hybrid DFT (HSE06) predicts that Si-on-Ga substitutional defect near the amorphous Al2O3/amorphous InGaZnO4 heterointerface (d = 0.3 Å from interface 2 into a-InGaZnO4, local coordination 5 × O) (remark: one site in one model; a metastable level; involves a charge at which the stack's own anions bond to each other; not converged with the cell's size; an unsure charge correction; this method missed its lab check) has an Et − Ev (+3/+2), a-InGaZnO4 of 1.42 eV, an EC − Et (+3/+2, a-InGaZnO4) of 1.20 eV, an Et − Ev (+3/+2), a-Al2O3 of 1.29 eV and an EC − Et (+3/+2, a-Al2O3) of 4.14 eV.
TASK predicts that O_i point defect near the interface of a-SiO2 on a-InGaZnO4 (on the a-InGaZnO4 side, 3.7 Å from interface 1, bonds: 1 O at charge +2, 2 Ga and 1 In at charge -2) (remark: one site in one model; a metastable level in HSE06; the glass itself may hold the carrier; includes a wider rearrangement of the stack; the defect moves or rebonds away from this site; its depth differs with its charge; the same calculation in HSE06 missed its lab check) has an Et − Ev (+1/0), a-InGaZnO4 of 0.13 eV.